[PBE0-D3(BJ)/SMD//B3LYP-D4] Si–Si bond rupture in aqueous medium with F⁻ as the etching species (silicon represented by the cluster Si(OH)₃–SiH₂SiH₃), 3 further explicit waters, etchant at 1 mol/L, associative path (remark: this method missed its lab check): Gibbs energy of the product complex relative to the separated reactants (25 °C) = -65.7 kJ/mol
[PBE0-D3(BJ)/SMD//B3LYP-D4] aqueous-phase scission of the indium–phosphorus bond in In(OH)₂(H₂O)-PH₂ (a molecular model for InP) by HF, 1 further explicit water, etchant at 1 mol/L, a path on which the metal first binds the new group (remark: this method missed its lab check; includes the metal's uptake of water; the metal may hold too few waters): Gibbs energy of the product complex relative to the separated reactants (25 °C) = 22.2 kJ/mol